Computed values

DFT (PBE) run on NbSiC₂, thin (112̄0)-oriented layer, thickness: approx. 8 Å finished: density of states at the Fermi level = 0.262 states/eV per atom